First-principles data

DFT-LDA run on gamma-Si3N4 in Fd-3m (remark: doubtful: it includes the strain energy of another functional's geometry) finished: structural energy difference relative to the P63/m form = 68.89 meV/atom